* Nb4Cr4Sn (Imm2): r2SCAN ρ 8.358 g/cm³, ⟨d$_{NN}$⟩ 2.570 Å, unit-cell parameter a 3.093 Å, unit cell dimension b 9.168 Å, unit cell dimension c 9.784 Å, mean Nb–neighbor distance (14 nearest neighbors) 2.919 Å
* tetragonal Au$_{5}$Hf$_{3}$ (P4/mmm, no. 123), (110) face, 12.4 Å film: HSE06 electronic DOS in a window of about ±0.2 eV centered on the Fermi energy 0.350 states/eV per atom
* Li2AuGe (F-43m), neutral Au-on-Li antisite (next to 4 Ge and 4 Li), 32-atom cell, from the pure elements: r2SCAN ΔE$_{f}$ 1.22 eV
* orthorhombic CrW (Imma, no. 74): r2SCAN volume 13.7 Å^3/atom
* orthorhombic Al$_{2}$Ru$_{3}$B$_{2}$ (Cmmm, no. 65), (100) face, 4.5 Å film: r2SCAN ⟨d$_{NN}$⟩ 2.198 Å, vertical distance between the film's topmost and bottommost nuclei 3.180 Å, shortest nearest-neighbor distance 1.894 Å
* CaLaSi2 (Cmcm): r2SCAN+D3(BJ) electronic DOS in a window of about ±0.2 eV centered on the Fermi energy 0.487 states/eV per atom
* NbCr (Pm-3m), neutral Cr-on-Nb antisite, 32-atom cell, Cr-rich: HSE06 (remark: doubtful: it includes the strain energy of another functional's geometry) ΔE$_{f}$ 2.76 eV
* Hf2Te3Se3 (Pm): rVV10 formation energy from the elements -0.75 eV/atom
* L21 AlTiZr$_{2}$, (110) face, 7.2 Å film: EAM (force field) surface formation energy 1.28 J/m²
* trigonal Al$_{3}$GaAs$_{3}$Sb (P3m1, no. 156), neutral missing arsenic atom (next to 3 Al and 1 Ga), 32-atom cell: r2SCAN+D4 (remark: doubtful: the moment doesn't fit the electron count, so bands are partly filled on this k-mesh) total spin magnetic moment of the cell 0.889 μB, highest spin moment of any atom 0.095 μB
* monoclinic Zn$_{2}$MgCd$_{3}$Se$_{5}$Te (Cm, no. 8): PBEsol volume 26.8 Å^3/atom
* rhombohedral Zn$_{2}$Cd$_{2}$S$_{3}$Te (R3m, no. 160), (11$\bar{2}$0) face, 6.1 Å film: HSE06 theoretical smallest direct gap 2.690 eV
* TiS (I41md), (110) surface, 11.3 Å film: HSE06 theoretical smallest direct gap 0.647 eV
* monoclinic TlHClBr (Cm, no. 8): PET-OMAD-S (machine-learned potential) (remark: without LO-TO splitting) ω$_{max}$(Γ) 1557 cm^-1
* Ti3NbCo2 (P4/mmm): r2SCAN theoretical VBM–CBM gap 0.00 eV
* tetragonal NiPdCaP$_{2}$ (I$\bar{4}$m2, no. 119), (100) face, 6.0 Å film: PBEsol+DMFT largest long-lived d-shell local moment in the paramagnetic state 0.124 μB, highest instantaneous on-site magnetic moment of the d electrons 0.978 μB, mass enhancement factor 1.235
* tetragonal VTa$_{2}$O$_{6}$ (P4$_{2}$/mnm, no. 136), molybdenum replacing vanadium, 1 in 4: PBEsol (remark: not the ground state; doubtful: the moment doesn't fit the electron count, so bands are partly filled on this k-mesh) theoretical E$_{gap}$ (HOMO-LUMO) 0.000 eV
* rhombohedral BiKTe$_{2}$ (R$\bar{3}$m, no. 166), (10$\bar{1}$0) face, 6.5 Å film: HSE06 (remark: doubtful: it includes the strain energy of another functional's geometry) surface formation energy 0.49 J/m²
* cubic InCaF$_{6}$ (Fm$\bar{3}$m, no. 225): PET-MAD-S 1.6 (machine-learned potential) incompressibility 56 GPa
* tetragonal Ni$_{8}$Sb (I4/mmm, no. 139): PET-OMat-S (machine-learned potential) formation energy from the elements -0.03 eV/atom
* Pd2GeO6 (C2/m), sheet, 1 layer: HLE16 ionization potential 10.30 eV
* hexagonal AlZrMg (P$\bar{6}$2m, no. 189), (10$\bar{1}$0) face, 20.4 Å film: r2SCAN surface formation energy 1.60 J/m²
* monoclinic Al$_{9}$TaTi$_{2}$ (C2/m, no. 12), (100) face, 20.5 Å film: r2SCAN ⟨d$_{NN}$⟩ 2.688 Å, vertical distance between the film's topmost and bottommost nuclei 18.62 Å, shortest nearest-neighbor distance 2.634 Å
* LaRuSn, (001) film, about 10 Å thick (on the ordered crystal's own axes), with Lu for the outermost La: r2SCAN electronic DOS in a window of about ±0.2 eV centered on the Fermi energy 0.609 states/eV per atom